Crystal, Case, Theory, Remark, "C 1s BE (vs. E_vac of the adsorbate-free surface, one-point calibration to experiment) [eV]"
α-cristobalite SiO2(101) with 4.9 single silanols per nm², "C atom (in a molecule with no bond to the surface; bonded to 2 H, N and C; one of 8 alike) of intact adsorbed Hf(NEt2)4, coverage 0.61 per nm²", r2SCAN ΔSCF on r2SCAN+rVV10 geometries, "its lab check passed, but had no case like this; at best metastable, as a reacted form is lower", 291.00